| Formula | Symmetry | Functional | Mean interatomic distance between tantalum and its 3 nearest neighbouring atoms [Å] | Mean interatomic distance between niobium and its 3 nearest neighbouring atoms [Å] |
|---|---|---|---|---|
| TaNb2Se6H3 | No. 8 | HSE06+D3 | 1.965 | 1.954 |